First-principles data

formula; system; method; remark; lattice constant a [Å]; lattice constant b [Å]; lattice constant c [Å]
polar o-Hf0.5Zr0.5O2 co-doped on the cation sublattice with Al (3.12%) and Ta (3.12%); stress-free, Hf15Zr15AlTaO64 SQS supercell, one configuration; DFT-LDA; not checked against measurements; 5.193; 4.979; 5.002